r2SCAN+rVV10 gives HBr-dosed m-WO₃(001), initially clean, at an uptake of 0.9 HBr nm⁻² (surface area of 1.08 nm² per cell) (remark: from a provisional projection) a bond-averaged Br-W ICOHP for added Br atoms with W coordination number 1 of -2.62 eV and a mean ICOBI per Br–W bond, added Br with 1 W neighbours of 0.47.